Simulation summary

Crystal  Space group  Case  Functional  Remark  DOS near EF (about ±0.4 eV) [states/eV per atom]
orthorhombic Y-Cu compound YCu₂  Imma  neutral Y monovacancy, 24-atom cell  LDA  doubtful: the average over energy may be far from the value at the Fermi level itself, and can even change the other way  0.606
orthorhombic PdNi₂Si₆ (palladium nickel silicide)  Fmmm  -  PBEsol  -  0.304
hexagonal TaMoS₄ (tantalum molybdenum sulfide)  P6̄m2  -  LAK  -  0.313
ScTaInC  P-6m2  neutral Ta vacancy, 32-atom cell  PBEsol  -  0.507
monoclinic Al₂Ga₂N₂AsP  P2  Sb atom occupying a P lattice site, 1 in 4  PBEsol  doubtful  0.116
orthorhombic MgAl₃B₈ (magnesium aluminum boride)  Pmmm  neutral Al monovacancy (site 1 of 2), 48-atom cell  PBE  -  0.109
C15 V₂Ta  -  neutral Ta monovacancy, 24-atom cell  r2SCAN+SOC  doubtful  1.119
TiMoSi2  Pmm2  Ge substituting for Si (next to 2 Mo, 6 Si and 4 Ti), 1 in 16  LDA  -  0.471
TaMoSe₄ (tantalum molybdenum selenide)  -  Bi atom occupying a Ta lattice site in a sheet, 25% Bi  RPBE  -  0.392
monoclinic Pt₃Pd₂Ni₃Si₄ (platinum palladium nickel silicide)  Pm  neutral antisite Pt on the Ni sublattice (4-fold site), 24-atom cell  r²SCAN  -  0.193
hexagonal ReRuB₄ (rhenium ruthenium boride)  P6̄m2  Cu atom occupying a Ru lattice site, 1 in 4  LDA  -  0.208
C54-TiSi₂  -  Sb atom occupying a Si lattice site, under +2.4% of biaxial strain in the (001) plane, 25% Sb  PBEsol  -  0.372
CrB-type NiB  -  -  r²SCAN  -  0.305
Sc6NiTe2  P31m  -  PBEsol  -  1.102
trigonal NiCuSb₂ (nickel copper antimonide)  P3̄m1  Al atom occupying a Ni lattice site, 16.7% Al  r²SCAN  -  0.394
monoclinic Mo₂PAs₃  Cm  Si atom occupying an As lattice site (site 1 of 3), 5.56% Si  PBEsol  -  0.335